Calculations on SiHCl2 adsorbed on Si-terminated NiSi2(111) with rev-vdW-DF2 yield a shortest bond from adsorbate Si to surface Si of 2.34 Å, an intramolecular Cl–Si bond length of the adsorbed species of 2.07 Å and an intramolecular Si–H bond length of the adsorbed species of 1.49 Å.
Calculations on Si(OEt)4 adsorbed on bare C54-TiSi2(001) (intact molecule, surface coverage 0.64 nm^-2) with r²SCAN+rVV10 (remark: the thin slab distorts; the surface is metastable, as it has a lower form) yield a shortest adsorbate Si–surface Si bond length of 2.44 Å, a shortest O-Ti bond length between adsorbate and surface of 2.01 Å, a largest adsorption-induced change in Si-O bond length of 0.271 Å, a largest adsorption-induced change in C-O bond length of -0.029 Å and a largest adsorption-induced change in C-H bond length of 0.016 Å.